DFT results

## SnTa3Se6 (P6_3/mcm, no. 193)
r²SCAN results
small-sphere absorption in water over the 400–700 nm range: 8.3 μm²/μm³
small-sphere absorption in water over the 700–1350 nm range: 2.1 μm²/μm³

## pilsenite (Bi4Te3) (R-3m)
r²SCAN+rVV10 results
small-sphere absorption in water over the 400–700 nm range: 7.6 μm²/μm³
small-sphere absorption in water over the 700–1350 nm range: 2.1 μm²/μm³

## BaPt2Si2 (C2/c, no. 15)
r²SCAN results
small-sphere absorption in water over the 400–700 nm range: 19 μm²/μm³
small-sphere absorption in water over the 700–1350 nm range: 6.0 μm²/μm³

## Zr2Ni9Sn (P4/mmm, no. 123)
r²SCAN results
small-sphere absorption in water over the 400–700 nm range: 11 μm²/μm³
small-sphere absorption in water over the 700–1350 nm range: 2.4 μm²/μm³

## NiRh2Sn4 (C2/m, no. 12)
r²SCAN results
small-sphere absorption in water over the 400–700 nm range: 15 μm²/μm³
small-sphere absorption in water over the 700–1350 nm range: 4.6 μm²/μm³

## V2W3Mo (C2/m)
r²SCAN results
small-sphere absorption in water over the 400–700 nm range: 11 μm²/μm³
small-sphere absorption in water over the 700–1350 nm range: 4.1 μm²/μm³

## Sc3Ni2Zn (P4/mmm, no. 123)
r²SCAN results
small-sphere absorption in water over the 400–700 nm range: 20 μm²/μm³
small-sphere absorption in water over the 700–1350 nm range: 9.5 μm²/μm³

## HfZr2Ge2 (P4/mbm)
r²SCAN results
small-sphere absorption in water over the 400–700 nm range: 13 μm²/μm³
small-sphere absorption in water over the 700–1350 nm range: 6.1 μm²/μm³

## SrIr4In6 (I-42m, no. 121)
r²SCAN results
small-sphere absorption in water over the 400–700 nm range: 18 μm²/μm³
small-sphere absorption in water over the 700–1350 nm range: 7.4 μm²/μm³

## Y6GaSe2S3 (C2/m, no. 12)
r²SCAN results
small-sphere absorption in water over the 400–700 nm range: 26 μm²/μm³
small-sphere absorption in water over the 700–1350 nm range: 14 μm²/μm³

## BaPuN2 (P63/mmc)
r²SCAN results
small-sphere absorption in water over the 400–700 nm range: 11 μm²/μm³
small-sphere absorption in water over the 700–1350 nm range: 4.1 μm²/μm³

## LaPtGaAl2 (I4mm)
r²SCAN results
small-sphere absorption in water over the 400–700 nm range: 17 μm²/μm³
small-sphere absorption in water over the 700–1350 nm range: 5.1 μm²/μm³